First-principles data

At the PBEsol level, Hf0.5Zr0.5O2 (Pca2₁) doped with Sn at 6.25% of the cation sublattice ((001) film at +2% biaxial strain, one quasi-random Hf15Zr15Sn2O64 cell, uniform polarization reversal with oxygen crossing the cation planes, through Pbcm) (remark: the same calculation in r2SCAN+rVV10 missed its lab check; real films switch at far lower fields) shows an ideal coercive field from the steepest point of the switching energy profile, forward of 15.3 MV/cm and an intrinsic E_c from the steepest slope of the path (backward) of 15.4 MV/cm.

According to LAK ΔSCF on r2SCAN geometries, a Hf atom (bonded to 4 O at 2.01 to 2.10 Å, 1 H at 2.29 Å and 1 N at 2.43 Å; bonded to the added H; 2.5 Å into the monoclinic HfO2(001) from the electrode's outer plane) at interstitial H (1.8 Å into the monoclinic HfO2(001) from the electrode's outer plane) in a stack of TaN(001)/monoclinic HfO2(001)/TaN(001) (remark: atoms' shifts narrowly missed their lab check; one small model of the interface; the stack has a lower, rebuilt form; a final state screened by an electron from the metal, up to 1 eV under the poorly screened one; the oxide's binding energies are probably too high) has a ΔBE (Hf 4f, Fermi-referenced solid minus vacuum-referenced HfF4 gas) of -7.71 eV.

At the harmonic transition-state theory on optB88-vdW//rev-vdW-DF2 level, the elementary step CH3F* → CH3* + F* at the Al/Ru-terminated (110) surface of RuAl (remark: the same calculation in rev-vdW-DF2 missed its lab check on barriers; the saddle is mainly another motion than the bond's breaking; further bonds break past the saddle) shows a log₁₀ of the forward rate constant k_f (s⁻¹) at 200 °C of 6.9, a log₁₀ of the forward rate constant k_f (s⁻¹) at 300 °C of 7.8, a log₁₀ of the forward rate constant k_f (s⁻¹) at 400 °C of 8.4, a log10(k_rev/s⁻¹) at 300 °C, per site at unit coverages of -4.2 and a base-10 logarithm of the reactive sticking coefficient at 300 °C of -4.2.

According to LAK on r2SCAN geometries, GaAlAs2:Se (P-4m2, [Se] = 6.8×10²⁰ cm⁻³, 3.12% of As sites) (ordered alloy, periodic array of neutral dopants, at the undoped r2SCAN lattice, no spin-orbit coupling) (remark: the same calculation in HSE06 missed its lab check) has a m_opt,∥c (undoped host, RBA, matched electron concentration) of 0.395 m0 and a m*_opt ⊥ c (undoped host, rigid bands, same n) of 0.337 m0.

At the HSE06 ΔSCF on r2SCAN+rVV10 geometries level, an O atom (in C9H17N2O3Ti; bonded to O and C; accepting an H bond from O) of the adsorbed product of the step O-Ti(C5H5)(NMe2)2* + O3 → O-Ti(NMe2)2(C5H5O3)* (earlier: TiCp(NMe2)3 binds at O-H and loses NMe2 as HNMe2) on (101)-oriented α-cristobalite SiO2 with a single-silanol surface concentration of 4.9 × 10¹⁴ cm⁻² (coverage 0.61 per nm²) (remark: not checked against measurements; the product may have lower forms; less sure, as electrons probably drifted into a level that the hole pulls down) shows an O 1s core-level shift (CLS) from O bonded to O in the free O3 molecule of -2.02 eV.

According to r2SCAN on r2SCAN+rVV10 geometries, one H2O molecule in amorphous Na2Si2O5 (at one cell's bottleneck, in a ring of 1 Na, 6 Si and 7 O atoms, centred 1.18 Å from the nearest atom of the undisturbed glass, closest contact H to O 1.43 Å) (remark: not checked against measurements; a learned potential made the glass; bonds of the glass change; for the intact gas, which may also react with the glass; one of the path's saddles is unconfirmed, so the barrier may be too low; a lower path may be missing) has a bottleneck energy of the easiest permeation path through the glass, relative to the permeant in vacuum of 0.34 eV and an E_a for diffusion (highest transition state on the easiest route through the glass vs. the most stable site) of 1.54 eV.

At the r2SCAN level, an O vacancy with added F near the interface of amorphous La2O3 on amorphous SiO2 (6.1 Å into the amorphous La2O3 from interface 1) (remark: one site in one model; shallow levels aren't counted; includes a wider rearrangement of the stack) shows an energetically favored charge state with the Fermi level at the top of the valence band of amorphous La2O3 of 3 e and a thermodynamically stable charge state for E_F at the a-La2O3 CBM of 1 e.

According to PBEsol, a single C adatom on a WS2 monolayer (remark: the same calculation in r2SCAN+rVV10 missed its lab check on barriers; assumes that the spin changes freely along the path) has an E_a for hopping along the fast-diffusion direction of 0.318 eV.

At the RPBE//r2SCAN+rVV10 level, the reaction GeH3C4H9(g) → GeH2C4H9* + H* (dissociative adsorption) at neighbouring atoms of two dimers in one row (bare Si and bare Si) on clean silicon (001) surface with the 2×1 reconstruction (2.36 nm² cell) (remark: r2SCAN+rVV10 missed its lab check on barriers; a state with two lone dangling bonds may have a lower, spin-polarized form) shows an energy barrier relative to the adsorbed reactants of 0.27 eV, a relative energy of the TS (separated reactants = 0) of 0.39 eV, a barrier ΔE‡ to the back reaction of 1.70 eV and an overall barrier E_b (biggest climb from any state to a downstream state in the energy diagram) of 0.39 eV.

At the r2SCAN level, an In atom (bonded to 5 O; 3.50 Å from the defect) at an O vacancy (charge 0; the missing O was bonded to 2 In and 1 Zn; nearest metals In at 1.2 Å, In at 2.1 Å, Zn at 2.2 Å, Zn at 3.1 Å and In at 3.4 Å) in amorphous In-Zn oxide (In:Zn = 5:1) (remark: such values missed their lab check, which had only other elements; a learned potential made the glass) shows an indium-115 quadrupolar coupling C_Q of -228 MHz and a quadrupolar asymmetry of 0.55.

At the ωB97M-V/SMD//B3LYP-D4 level, the fourth transition state in the aqueous cleavage of the Si-N bond of SiF3-N(SiH3)2 (a cluster model of silicon nitride) by water (2 further explicit waters, in pure water, associative path; at this point: 2 H transfers) shows a Si–N(leaving group) Wiberg bond index of 0.60, a q_IAO(central Si) of 1.97 e and an IAO charge on the leaving N of -1.24 e.

At the r2SCAN level, a Zn atom (bonded to 4 O; 4.00 Å from the defect) at interstitial H (charge -1; as H on metal; nearest metals Ga at 1.6 Å, Ga at 2.3 Å, Ga at 2.5 Å, Ga at 2.7 Å and Ga at 3.0 Å) in a-In–Ga–Zn–O with cation ratio In:Ga:Zn = 2:3:1 (remark: not checked against measurements; a learned potential made the glass; usually not the lowest form at this charge; without the cell's charged background, about 0.2 eV higher per unit of positive charge; with the core hole its sign may differ) shows an initial-state contribution to the Zn 1s binding energy shift from the average over Zn atoms in the defect-free film of 0.04 eV and an initial-state Zn 1s core-level binding energy shift relative to the same atom in the defect-free structure of -0.15 eV.